Computed values

[MS2] CrHf₇O₁₆ [P1]: calculated density = 9.69 g/cc
[DFT-r2SCAN] YWN₂ [Pnma]: calculated density = 10.43 g/cc, energy above the convex hull of competing phases = -2 meV/atom, cohesive energy = 6.67 eV/atom, density of states at the Fermi level = 0.06 per eV per atom
[DFT-r2SCAN] Nb₅Cu₄Si₄ [I4/m]: calculated density = 7.42 g/cc, energy above the convex hull of competing phases = -13 meV/atom, cohesive energy = 5.65 eV/atom, density of states at the Fermi level = 0.28 per eV per atom
[DFT-r2SCAN] Sc₄HfN₅ [I4/m], ISPIN = 1: calculated density = 6.25 g/cc, cohesive energy = 6.83 eV/atom, density of states at the Fermi level = 0.139 per eV per atom
[DFT-r2SCAN] La₄BiTe₃ [I4/mmm]: calculated density = 6.82 g/cc, energy above the convex hull of competing phases = 0 meV/atom, cohesive energy = 4.82 eV/atom, density of states at the Fermi level = 0.59 per eV per atom
[DFT-r2SCAN] NaLaTe2 [R-3m]: calculated density = 4.95 g/cc, cohesive energy = 4.05 eV/atom
[DFT-r2SCAN] Mg₂RhAg [P4/mmm]: calculated density = 6.61 g/cc, energy above the convex hull of competing phases = -2 meV/atom, cohesive energy = 3.32 eV/atom, density of states at the Fermi level = 0.30 per eV per atom
[DFT-r2SCAN] Rh4Zn3Al [I4/mmm]: calculated density = 9.95 g/cc, energy above the convex hull of competing phases = 0 meV/atom, cohesive energy = 4.38 eV/atom, density of states at the Fermi level = 0.38 per eV per atom
[DFT-r2SCAN] LuCuSi [P6₃/mmc]: calculated density = 8.46 g/cc, energy above the convex hull of competing phases = -46 meV/atom, cohesive energy = 4.97 eV/atom, density of states at the Fermi level = 0.33 per eV per atom
[DFT-r2SCAN] osmium monosilicide (OsSi) [Pm3̄m]: calculated density = 14.33 g/cc, energy above the convex hull of competing phases = 27 meV/atom, cohesive energy = 6.74 eV/atom, density of states at the Fermi level = 0.13 per eV per atom [experimental value: density 13.98 g/cm³ (CsCl type)]
[DFT-r2SCAN] Cs₂TiGe₃O₉ [P6₃/m]: calculated density = 4.77 g/cc, energy above the convex hull of competing phases = -20 meV/atom, cohesive energy = 5.11 eV/atom
[DFT-r2SCAN] LiV₈O₁₄ [Pm]: calculated density = 4.48 g/cc, energy above the convex hull of competing phases = 197 meV/atom, cohesive energy = 5.88 eV/atom, density of states at the Fermi level = 0.11 per eV per atom
[DFT-r2SCAN] Ruddlesden-Popper barium orthoplumbate [I4/mmm]: calculated density = 7.29 g/cc, energy above the convex hull of competing phases = -23 meV/atom, cohesive energy = 4.82 eV/atom [experimental value: density 7.34 g/cm³ (tetragonal)]
[DFT-r2SCAN] SrTa₂O₃(PO₄)₂ [R3̄m]: calculated density = 5.12 g/cc, energy above the convex hull of competing phases = 33 meV/atom, cohesive energy = 6.38 eV/atom
[r2SCAN+rVV10] NaCuTe [P4/nmm]: calculated density = 5.37 g/cc, energy above the convex hull of competing phases = 30 meV/atom, cohesive energy = 3.16 eV/atom
[r2SCAN0] NaBa₇Sr₈(O₂)₁₆ [P1]: calculated density = 4.96 g/cc, energy above the convex hull of competing phases = 36 meV/atom
[DFT-r2SCAN] LaNb₄O₆ [P4/mmm]: calculated density = 7.20 g/cc, energy above the convex hull of competing phases = 81 meV/atom, cohesive energy = 6.89 eV/atom, density of states at the Fermi level = 0.38 per eV per atom
[DFT-r2SCAN] BaZn₁₁ [I4₁/amd]: calculated density = 7.19 g/cc, energy above the convex hull of competing phases = 29 meV/atom, cohesive energy = 1.71 eV/atom, density of states at the Fermi level = 0.18 per eV per atom
[r2SCAN+rVV10] Al2GeTe [Pmc21]: calculated density = 3.98 g/cc, energy above the convex hull of competing phases = 10 meV/atom, cohesive energy = 3.75 eV/atom
[DFT-r2SCAN] beta-NaCaAlF₆: calculated density = 2.92 g/cc, energy above the convex hull of competing phases = -1 meV/atom, cohesive energy = 5.16 eV/atom
[r2SCAN+rVV10] LiBa8Ag7Te8F8 [I-4m2]: calculated density = 6.42 g/cc, energy above the convex hull of competing phases = 5 meV/atom, cohesive energy = 4.39 eV/atom
[r2SCAN+rVV10] Sc₂Hg₃In₃ [Pmmm]: calculated density = 10.01 g/cc, energy above the convex hull of competing phases = 3 meV/atom, cohesive energy = 2.71 eV/atom, density of states at the Fermi level = 0.51 per eV per atom
[DFT-r2SCAN] Hg₂Mo₂O₇ [P1̄]: calculated density = 7.05 g/cc, energy above the convex hull of competing phases = -7 meV/atom, cohesive energy = 4.55 eV/atom
[DFT-r2SCAN] BaSr₅Nb₃₆O₉₆ [C2]: calculated density = 5.05 g/cc, energy above the convex hull of competing phases = 17 meV/atom, cohesive energy = 6.70 eV/atom